DFT results

- Cr2TaO6 (space group P-31m): r²SCAN+U occupation n_3d per Cr atom 4.0, centroid of the occupied Cr 3d PDOS (EF = 0) -2.93 eV, occupation n_5d per Ta atom 2.3, centroid of the occupied Ta 5d PDOS (EF = 0) -4.83 eV, occupation n_2p per O atom 4.9, centroid of the occupied O 2p PDOS (EF = 0) -3.73 eV
- Ti4InC2Se (space group P-6m2): r²SCAN occupation n_3d per Ti atom 2.8, centroid of the occupied Ti 3d PDOS (EF = 0) -2.57 eV, occupation n_5s per In atom 1.2, centroid of the occupied In 5s PDOS (EF = 0) -5.38 eV, occupation n_5p per In atom 2.3, centroid of the occupied In 5p PDOS (EF = 0) -2.68 eV
- Gd2Ta2O7Cl2 (space group C2/m): r²SCAN occupation n_2p per O atom 4.9, barycentre of the filled part of the O 2p band referenced to the valence band edge Ev -2.25 eV, occupation n_3p per Cl atom 5.4, barycentre of the filled part of the Cl 3p band referenced to the valence band edge Ev -1.42 eV
- CoIn2IO8 (space group Cmmm): r²SCAN occupation n_5p per I atom 1.4, barycentre of the filled part of the I 5p band referenced to the valence band edge Ev -6.91 eV, occupation n_2p per O atom 4.9, barycentre of the filled part of the O 2p band referenced to the valence band edge Ev -2.87 eV
- K2UTe3 (space group C2/m): r²SCAN+rVV10 occupation n_3p per K atom 6.0, barycentre of the filled part of the K 3p band referenced to the valence band edge Ev -13.97 eV, occupation n_6d per U atom 2.4, occupation n_5f per U atom 2.9, barycentre of the filled part of the U 5f band referenced to the valence band edge Ev -0.67 eV, occupation n_5s per Te atom 1.7
- CaGa2Cl8 (space group C2/m): r²SCAN+rVV10 occupation n_4s per Ga atom 0.9, barycentre of the filled part of the Ga 4s band referenced to the valence band edge Ev -7.53 eV, occupation n_4p per Ga atom 1.5, occupation n_3p per Cl atom 5.5, barycentre of the filled part of the Cl 3p band referenced to the valence band edge Ev -1.33 eV
- RbLaMnWO6 (space group P21): r²SCAN+U occupation n_3d per Mn atom 5.2, barycentre of the filled part of the Mn 3d band referenced to the valence band edge Ev -2.22 eV, occupation n_5d per W atom 3.0, barycentre of the filled part of the W 5d band referenced to the valence band edge Ev -5.20 eV, occupation n_2p per O atom 5.0, barycentre of the filled part of the O 2p band referenced to the valence band edge Ev -3.28 eV
- TlCaZnBr5 (space group C2/c): r²SCAN+rVV10 occupation n_6s per Tl atom 2.0, barycentre of the filled part of the Tl 6s band referenced to the valence band edge Ev -3.03 eV, occupation n_6p per Tl atom 0.8, occupation n_3d per Zn atom 10, barycentre of the filled part of the Zn 3d band referenced to the valence band edge Ev -5.56 eV, occupation n_4p per Br atom 5.6
- NiAu2Sn2 (space group I41/amd): r²SCAN occupation n_3d per Ni atom 9.0, centroid of the occupied Ni 3d PDOS (EF = 0) -1.91 eV, occupation n_5d per Au atom 9.7, centroid of the occupied Au 5d PDOS (EF = 0) -4.86 eV, occupation n_5s per Sn atom 1.6, centroid of the occupied Sn 5s PDOS (EF = 0) -7.43 eV
- Zr3Nb2Sn3 (space group P63/mcm): r²SCAN occupation n_4d per Zr atom 3.1, centroid of the occupied Zr 4d PDOS (EF = 0) -1.89 eV, occupation n_4d per Nb atom 4.4, centroid of the occupied Nb 4d PDOS (EF = 0) -2.13 eV, occupation n_5s per Sn atom 1.3, centroid of the occupied Sn 5s PDOS (EF = 0) -8.30 eV
- Rb3K3PuI8 (space group R-3m): r²SCAN+U occupation n_4p per Rb atom 6.0, barycentre of the filled part of the Rb 4p band referenced to the valence band edge Ev -13.03 eV, occupation n_3p per K atom 6.0, barycentre of the filled part of the K 3p band referenced to the valence band edge Ev -15.88 eV, occupation n_6d per Pu atom 1.4, occupation n_5f per Pu atom 6.0
- W2Fe5SiB2 (space group P4/mbm): r²SCAN occupation n_5d per W atom 4.9, centroid of the occupied W 5d PDOS (EF = 0) -3.52 eV, occupation n_3d per Fe atom 6.9, centroid of the occupied Fe 3d PDOS (EF = 0) -2.53 eV, occupation n_3p per Si atom 2.9, centroid of the occupied Si 3p PDOS (EF = 0) -5.07 eV